{"compound": "Lu2 Mn3 O14 Sb3", "space_group": "C2/m, #12", "method": "r²SCAN+U", "volumetric mass density [g cm⁻³]": 7.00, "signed distance to the hull of all other phases (positive above) [meV/atom]": 37}
{"compound": "Ca2 F6 Mn1", "space_group": "P42/mnm, #136", "method": "r²SCAN+U+rVV10", "bulk elastic modulus [GPa]": 69}